First-principles data

Ac₂LuSbO₇ (Imma) by r2SCAN → occupation n_5f per Ac atom 0.4, occupied Ac 5f band centre relative to the VBM -2.04 eV, occupation n_5s per Sb atom 0.7, occupied Sb 5s band centre relative to the VBM -7.98 eV, occupation n_5p per Sb atom 1.1, occupied Sb 5p band centre relative to the VBM -4.59 eV
AlRu₂Si (P4/mmm) by r2SCAN → interband contribution to ε_2 at 0.5 eV 13, interband contribution to ε_2 at 0.75 eV 3.9, interband contribution to ε_2 at 1 eV 2.1, interband contribution to ε_2 at 1.25 eV 1.5, interband contribution to ε_2 at 1.5 eV 1.3, interband contribution to ε_2 at 2 eV 4.0
MnSc₆Sb₂ (P6̄2m) by r2SCAN → Drude plasma frequency 1.66 eV, √⟨v_F²⟩ 2.25 ×10⁵ m/s, ρλ 42.5 ×10⁻¹⁶ Ω m², smallest principal plasma frequency 1.37 eV, ω_p,max 2.12 eV, best-axis ρλ 27.0 ×10⁻¹⁶ Ω m²
Pa₃K₄Si₄O₁₇ (C2/m) by r2SCAN → first-neighbor distance r(Si–O) 1.62 Å, first-neighbor distance r(Pa–O) 2.10 Å, first-neighbor distance r(K–O) 2.81 Å
KLiCuF6 (C2/m) by HSE06 → largest sphere-integrated Cu moment magnitude 0.71 Bohr magnetons
CaPd2Al9 (I41/amd) by r2SCAN → bulk modulus B 96 GPa
HfCe₃K₃S₈ (R3̄m) by r2SCAN+rVV10 → potassium electric field gradient (V_zz) -1.71 ×10²¹ V/m², asymmetry parameter η of the K EFG tensor 0.08, size of the K NMR quadrupolar coupling C_Q 2.49 MHz, maximum potassium nuclear quadrupole resonance (NQR) frequency 1.25 MHz, hafnium electric field gradient (V_zz) 2.46 ×10²¹ V/m², asymmetry parameter η of the Hf EFG tensor 0.00
TaNb5W2 (I4/mmm) by r2SCAN → occupation n_5d per Ta atom 3.9, centre of gravity of the occupied Ta 5d states with respect to the Fermi energy -1.64 eV, occupation n_4d per Nb atom 4.3, centre of gravity of the occupied Nb 4d states with respect to the Fermi energy -1.83 eV, occupation n_5d per W atom 4.9, centre of gravity of the occupied W 5d states with respect to the Fermi energy -1.96 eV